Simulation summary

## Mg2FeClBr5 (P3m1), neutral Mg vacancy (next to 6 Br), 36-atom cell, from the pure elements
rVV10 results
formation energy: 5.65 eV

## InGa3S6 (R3), neutral In interstitial, 30-atom cell, from the pure elements
r²SCAN results
remark: doubtful
formation energy: 1.67 eV

## WMoGeSi3 (P21/m), neutral Si vacancy (next to 2 Ge, 2 Mo, 3 Si and 3 W), 24-atom cell, from the pure elements
PBE results
formation energy: 2.40 eV

## NbWSe3Te (P3m1), neutral vacant Se site (VSe) (site 1 of 3), relative to the pure elements, supercell of 24 atoms
SevenNet-0 (machine-learned potential) results
remark: doubtful: it includes the strain energy of another functional's geometry
formation energy: 2.06 eV

## SnSi4Ge5 (Cm), neutral vacant Ge site (VGe) (site 4 of 5), relative to the pure elements, supercell of 30 atoms
PW91 results
remark: doubtful: it includes the strain energy of another functional's geometry
formation energy: 2.34 eV

## Be2Zn3Se2Te3 (Cm), neutral vacant Be site (VBe) (next to 1 Se and 3 Te), relative to the pure elements, supercell of 30 atoms
PBE results
formation energy: 2.25 eV

## Pt4S3Se5 (P3m1), neutral vacant Se site (VSe) (site 2 of 5), relative to the pure elements, supercell of 36 atoms
PBE+D3(BJ) results
formation energy: 1.97 eV

## Si3C2Ge (P3m1), neutral Si interstitial, 24-atom cell, from the pure elements
LDA results
remark: doubtful: it includes the strain energy of another functional's geometry
formation energy: 0.90 eV